Calculated properties

Compound & Symmetry & System & Theory & Median group velocity of heat-carrying phonons along the direction of highest thermal conductivity [km s⁻¹] & κ-weighted median phonon lifetime for transport along the most conductive direction [ps] \\
\hline
BaSnSi2O6 & Cmcm & absolute temperature 600 K & r²SCAN & 2.3 & 1.3 \\